Calculations on kawazulite (Bi2Te2Se) ([1-100] axis strained uniaxially by -3%) with GW (G₀W₀@r²SCAN) yield a computed minimum direct band gap of 0.728 eV. Measurements on unstrained Bi2Te2Se (R-3m) find a band gap of 0.3 eV.
Calculations on InCdSc2 (Fm-3m) with AM05 yield a lowest optical-branch frequency at the BZ center (negative for an imaginary mode) of 114.6 1/cm.
With PET-OMAD-S (machine-learned potential), we obtain for InLaS2 (R3m) a Voigt–Reuss–Hill shear modulus of 11.08 GPa, an isotropic Young's modulus in the Voigt–Reuss–Hill (VRH) scheme of 30.49 GPa, an elastic stiffness coefficient c11 of 61.75 GPa, an elastic stiffness coefficient c12 of 43.45 GPa, an elastic stiffness coefficient c13 of 30.50 GPa and an elastic stiffness coefficient c33 of 46.33 GPa.
Calculations on CdAgLaSb2 (P3m1) (under +1.5% shear between [11-20] and [1-100]) with DD-r²SCANH yield a computed electronic band gap of 0.66 eV.
Calculations on V4C2As3P (Pm) with rVV10 (remark: doubtful: the cell and its end members may not have kept one structure) yield a formation energy referenced to the R-3m phases of V2CAs2 and V2CP2 of 17.98 meV atom⁻¹.
With PBEsol+SOC, we obtain for ordered ZnSe0.25Te0.75 (P3m1) a computed minimum direct band gap of 0.254 eV.
Calculations on PtCa2H4 (I4/mmm) with BEEF-vdW yield a bulk modulus B of 47 GPa.
With r²SCAN+rVV10, we obtain for Mn3V2Si (R-3m) (remark: doubtful) a computed electronic band gap of 0.00 eV.
Calculations on Au2SiS3 (Cc) with evGW0@r²SCAN yield a computed minimum direct band gap of 3.275 eV.
With r²SCAN+D3(BJ), we obtain for Zr2HfSe3Te3 (P3m1) an a of 3.856 angstrom, a length of lattice vector c of 19.57 angstrom, a D_calc of 6.460 g/cm^3, an average distance from each atom to its closest neighbor of 2.776 angstrom, a minimum first-shell distance around Hf of 2.691 angstrom and a d_max from Hf to its first coordination shell of 2.692 angstrom.
With DFT (r2SCAN), we obtain for ordered Ge0.4Sn0.6 (Imma) (remark: without LO-TO splitting) a highest-frequency Γ mode without LO–TO splitting of 234 1/cm.
Calculations on Cd4S2SeTe (P4mm) with DFT-PBEsol yield a computed electronic band gap of 0.00 eV.